DFT results

At the DFT-r2SCAN level, Mn₂Fe₃PtNi₄ intermetallic (P4mm) shows a magnetic moment per atom of 2.0 μB per atom.